Calculated properties

double perovskite La2NiRuO6 (010), film thickness 11.3 Å | HISS | largest spin moment on one atom 1.756 μB
hexagonal YInO3 in P63cm, molybdenum dopant on an indium site, on 1 of 6 sublattice sites | PBEsol (remark: doubtful: the result may have an error that comes from the set-up or the analysis) | largest spin moment on one atom 0.507 μB
TiVO4 in Imm2 | PBEsol | largest spin moment on one atom 0.785 μB
rhombohedral Sc6ReO12 (11-20) in R-3, film thickness 9.2 Å | r2SCAN | largest spin moment on one atom 0.460 μB
MnHgC4N4S4 in I-4 | PBEsol | largest spin moment on one atom 3.852 μB
Ba2HoSbO6 in Fm-3m | r2SCAN (remark: not the ground state) | largest spin moment on one atom 3.852 μB
rhombohedral In6ReO12 in R-3 | r2SCAN+rVV10 | largest spin moment on one atom 0.523 μB
monoclinic MgMoF6 in C2/m, 2D form, 2-layer | rVV10 | largest spin moment on one atom 1.692 μB
rhombohedral CsErS2 (11-20) in R-3m, film thickness 4.0 Å | PBEsol | largest spin moment on one atom 2.776 μB
hexagonal VSe2 in P-6m2, 2D form, 3-layer | SCAN+rVV10 | largest spin moment on one atom 1.146 μB
monoclinic Ag2MnCr2S6 (010) in C2/m, film thickness 10.2 Å | HLE16 | largest spin moment on one atom 4.011 μB
CsCaMnCl6 in C2 | r2SCAN | largest spin moment on one atom 3.761 μB